Computed values

According to PBEsol, Mg4O3F2 (space group #12) has a S-wave velocity of the polycrystalline material of 4.799 km s⁻¹ and a Θ_D (elastic) of 724.7 K.